Simulation summary

Compound; System; Method; Remark; Smallest principal value of the zero-frequency dielectric tensor; Middle principal value of the diagonalised static permittivity tensor; ε_static (largest eigenvalue)
perovskite-phase BaZrO3 with 1 zinc substituted for zirconium and 1 oxygen vacancy for every 8 formula units; stress-free monoclinic cell (Cm), most stable ordering examined, a ≤ b ≤ c in pseudocubic notation, constant-strain values for one domain at 0 K; DFT (LDA); "the same calculation in r2SCAN+rVV10 missed its lab check; the cell is polar, so this may be a frozen ferroelectric's response"; 35.4; 41.5; 43.7